Computed values

Within rev-vdW-DF2//r2SCAN+rVV10, the reaction [C2H2N3]* + HfCp(NMe2)3 → NMe2* + [C2H2N3]Hf(C5H5)(NMe2)2 (HfCp(NMe2)3 = (cyclopentadienyl)tris(dimethylamido)hafnium) at a full inhibitor layer of 1,2,4-triazole (bound by triazole + OH* → C2H2N3* + H2O; 3.4 per nm²) on amorphous SiO2 film surface with an areal OH density of 4.1/nm² (1.45 nm² cell) (remark: not checked against measurements; one patch of a glass that a learned potential made; the separated products may be too high; the slab has a lower form) is found to have an overall energy change of reaction from isolated reactants to isolated products of -0.70 eV.
Within r2SCAN+rVV10//rev-vdW-DF2, the reaction Cu(Me-amd)* + H* → Cu* + HMe-amd* on Al-terminated θ-CuAl2(001) (HMe-amd: N,N'-dimethylacetamidine, Me-amd: N,N'-dimethylacetamidinate) (remark: this method puts whole depositions too far uphill; the surface itself rearranges) is found to have a reaction energy for separately adsorbed reactants and products of -0.40 eV.
the reaction CH2C(O)CHO* + O* → CH2C(O)CO* + OH* on Cu(111) was studied in r2SCAN+rVV10//rev-vdW-DF2 (remark: not checked against measurements), where its reaction energy for separately adsorbed reactants and products equals -0.05 eV.
The reaction Si-F + NH3 → Si-NH2 + HF of one molecule with one Si-F bond in amorphous fluorinated silicon oxide (SiOF) with 7 at.% fluorine (simulation cell Si36F8O68) (lowest found in a search over such bonds) was studied in rev-vdW-DF2 on r2SCAN+rVV10 geometries (remark: the same calculation in r2SCAN+rVV10 missed its lab check on reaction energies; the glass is a bond-switching model), where its reaction energy (relative to the gas-phase molecule and pristine glass, by-product in the gas phase, negative if exothermic) equals 0.64 eV.
the reaction AlH3* + CoCl2* → AlH3Cl* + CoCl* on the Al/Co-terminated CoAl(110) surface was studied in RPBE//rev-vdW-DF2 (remark: this method puts whole depositions too far uphill; the program warned about an electronic state), where its reaction energy for separately adsorbed reactants and products equals -0.79 eV.
Within r2SCAN+rVV10//rev-vdW-DF2, the step in which adsorbed CHC(O)O and adsorbed O react to give adsorbed CC(O)O and adsorbed OH on Mo(321) (remark: not checked against measurements) is found to have a reaction energy for separately adsorbed reactants and products of 0.26 eV.
CH2OH(ads) → HCHO(ads) + H(ads) on Al-terminated Al3Ti(110) was studied in RPBE//rev-vdW-DF2 (remark: not checked against measurements), where its reaction energy for separately adsorbed reactants and products equals 0.00 eV.
Within HSE06-D3(BJ)//r2SCAN+rVV10, the reaction MoCl5 → MoCl4* + Cl* at a full inhibitor layer of aniline (bound by aniline + OH* → C6H6N* + H2O; 2.7 per nm²) on amorphous MoO3 with an OH density of 4.1 nm⁻², as a model of native Mo oxide (1.46 nm² cell) (remark: not checked against measurements; one patch of a glass that a learned potential made) is found to have an E(adsorbed products) − E(separated reactants) of -1.04 eV.
the reaction CHOH* → CH* + OH* on Al/Sc-terminated Al3Sc(111) was studied in rev-vdW-DF2 (remark: not checked against measurements), where its reaction energy for separately adsorbed reactants and products equals -1.37 eV.
Within rev-vdW-DF2, the reaction CHCHCHCCCHO* + O* → CCHCHCCCHO* + OH* on Rh(211) (remark: not checked against measurements) is found to have a reaction energy for separately adsorbed reactants and products of -0.52 eV.
the reaction chain-C6* → 2 CCC* on Al/Ni-terminated NiAl(110) (chain-C6: a chain of bare carbon atoms) was studied in optB88-vdW//rev-vdW-DF2 (remark: not checked against measurements), where its reaction energy for separately adsorbed reactants and products equals 0.56 eV.
the reaction Ti(CH3C(CH3)O)* → Ti* + CH3C(CH3)O* on N/Ti-terminated TiN(100) was studied in r2SCAN+rVV10//rev-vdW-DF2 (remark: this method puts whole depositions too far uphill), where its reaction energy for separately adsorbed reactants and products equals 1.61 eV.
CH3C(O)CHC(CH2)O(ads) → CH3CCHC(CH2)O(ads) + O(ads) on NiSi(111) with mixed Ni/Si termination was studied in r2SCAN+rVV10//rev-vdW-DF2 (remark: not checked against measurements), where its reaction energy for separately adsorbed reactants and products equals -0.77 eV.
The reaction [C4H7O]* + Hf(NMe2)4 → NMe2* + [C4H7O]Hf(NMe2)3* (Hf(NMe2)4 = tetrakis(dimethylamido)hafnium) at a full inhibitor layer of butanal (bound by butanal → C4H7O* + ½ H2; 3.8 per nm²), less one molecule per cell, on clean ruthenium (0001) surface (1.57 nm² cell) was studied in rev-vdW-DF2//r2SCAN+rVV10 (remark: not checked against measurements), where its E(adsorbed products) − E(separated reactants) equals -1.35 eV.
The etch step HCl(g) → Cl (on 1 Al) + H (on 1 N) (HCl splitting its H-Cl bond, starting over Al and N) on bare (10-10) surface of AlN (0.93 nm² cell) was studied in RPBE//r2SCAN+rVV10 (remark: not checked against measurements), where its energy change on forming the product from the separated reactants equals -2.65 eV and its energy of the same dissociation (from the separated reactants to its lowest product found, which may be bonded otherwise than in the equation) equals -2.86 eV.
The reaction Si-H + H2O → Si-OH + H2 of one molecule with one Si-H bond in amorphous Si40C44H60 (SiC:H, [H] = 42 at.%) (lowest found in a search over such bonds) was studied in r2SCAN on r2SCAN+rVV10 geometries (remark: the same calculation in r2SCAN+rVV10 missed its lab check on reaction energies; the glass is a bond-switching model), where its reaction energy (relative to the gas-phase molecule and pristine glass, by-product in the gas phase, negative if exothermic) equals -0.97 eV.
*Ir(CO) → *Ir + *CO on Ir(211) was studied in RPBE//rev-vdW-DF2 (remark: this method puts whole depositions too far uphill), where its reaction energy for separately adsorbed reactants and products equals -0.01 eV.
Within rev-vdW-DF2//r2SCAN+rVV10, the reaction [C4H7O]* + HfCl4 → Cl* + [C4H7O]HfCl3* at a full inhibitor layer of butanal (bound by butanal → C4H7O* + ½ H2; 6.1 per nm²) on clean cobalt (0001) surface (1.47 nm² cell) (remark: not checked against measurements) is found to have an E(adsorbed products) − E(separated reactants) of 2.01 eV.
Within optB88-vdW//rev-vdW-DF2, SiBrCl2(ads) → SiCl2(ads) + Br(ads) on Si-terminated NbSi2(10-12) (remark: not checked against measurements) is found to have a reaction energy for separately adsorbed reactants and products of -0.39 eV.
the reaction SiHCl2* → SiCl2* + H* on Ru/Si-terminated CsCl-type RuSi(110) was studied in rev-vdW-DF2 (remark: not checked against measurements), where its reaction energy for separately adsorbed reactants and products equals 0.14 eV.
the surface reaction CH2OH(ads) → CH2(ads) + OH(ads) on Mo/N-terminated β-Mo2N(001) was studied in r2SCAN+rVV10//rev-vdW-DF2 (remark: not checked against measurements; the program warned about an electronic state), where its reaction energy for separately adsorbed reactants and products equals -1.07 eV.
Within optB88-vdW//r2SCAN+rVV10, the reaction O-H* + MoO2Br2 → O-MoOBr2(OH)* on amorphous Al2O3 film surface with an areal OH density of 7.2/nm² (1.11 nm² cell) (remark: not checked against measurements; one patch of a glass that a learned potential made; the slab has a lower form) is found to have an E(adsorbed products) − E(separated reactants) of -0.99 eV.
The reaction Ru(C6H6)(chd) → Ru(C6H6)* + chd (Ru(C6H6)(chd) = (benzene)(1,3-cyclohexadiene)ruthenium) on amorphous Si3N4, surface groups: 4.3 NH2/nm² + 4.3 NH/nm² (1.16 nm² cell) was studied in HSE06-D3(BJ)//r2SCAN+rVV10 (remark: not checked against measurements; its edge-sharing tetrahedra may be unusually reactive; one patch of a glass that a learned potential made; the slab has a lower form), where its overall energy change of reaction from isolated reactants to isolated products equals 1.54 eV.
the dissociation of adsorbed CHCHCO into adsorbed CCHCO and H on Ni(111) was studied in r2SCAN+rVV10//rev-vdW-DF2 (remark: not checked against measurements), where its reaction energy for separately adsorbed reactants and products equals 0.12 eV.
Within ωB97M-V//r2SCAN+rVV10 with a CCSD(T) cluster correction, the reaction Cl* + H* → HCl(g) (recombinative desorption) with one atom from each of two neighbouring top atoms that aren't dimerised (SiH-Cl and SiH-H) on otherwise H-covered Si(001)-2×1 (2.36 nm² cell) (remark: not checked against measurements) is found to have a reaction energy including product desorption of 0.94 eV, a reaction energy, final state = products on the surface before desorption of 0.79 eV and a desorption energy E_des (gaseous product) of 0.14 eV.
Within RPBE//rev-vdW-DF2, the reaction Co(tmeda)Cl2* + H* → Co(tmeda)Cl* + HCl* on Si-terminated CoSi2(111) (tmeda: tetramethylethylenediamine) (remark: this method puts whole depositions too far uphill) is found to have a reaction energy for separately adsorbed reactants and products of 0.44 eV.
Within optB88-vdW//rev-vdW-DF2, CH2NH2(ads) → CH2(ads) + NH2(ads) on Si-terminated t-MoSi2(112) (remark: not checked against measurements) is found to have a reaction energy for separately adsorbed reactants and products of -0.81 eV.
Within rev-vdW-DF2//r2SCAN+rVV10, the reaction O-H* + Hf(MeCp)2Me2 → O-Hf(MeCp)Me2* + MeCpH (Hf(MeCp)2Me2 = dimethylbis(methylcyclopentadienyl)hafnium) at a full inhibitor layer of acetic acid (bound by AcOH + OH* → C2H3O2* + H2O; 6.7 per nm²), less one molecule per cell, on amorphous HfO2 with 6.7 OH per nm² (1.19 nm² cell) (remark: not checked against measurements; a surface atom is drawn up, over an unknown barrier; one patch of a glass that a learned potential made) is found to have an E(adsorbed products) − E(separated reactants) of 0.19 eV and an overall energy change of reaction from isolated reactants to isolated products of 0.30 eV.
the reaction NH3* + I* → NH2* + HI* on Al/Ir-terminated IrAl(110) was studied in r2SCAN+rVV10//rev-vdW-DF2 (remark: not checked against measurements), where its reaction energy for separately adsorbed reactants and products equals 1.74 eV.
SiCl2F(ads) → SiCl2(ads) + F(ads) on Si-terminated RhSi(011) (MnP type, axes b < a < c) was studied in RPBE//rev-vdW-DF2 (remark: not checked against measurements), where its reaction energy for separately adsorbed reactants and products equals -0.62 eV.
Within r2SCAN+rVV10//rev-vdW-DF2, the reaction Ta(CH3O)2(NH)* → Ta(CH3O)2* + NH* on N-terminated ε-TaN(10-11) (remark: this method puts whole depositions too far uphill) is found to have a reaction energy for separately adsorbed reactants and products of 0.46 eV.
the reaction SiN(CH3)2* + H* → HN(CH3)2* + Si* on Si/Ti-terminated C54-TiSi2(131) (axes a < b < c) was studied in optB88-vdW//rev-vdW-DF2 (remark: not checked against measurements), where its reaction energy for separately adsorbed reactants and products equals -0.17 eV.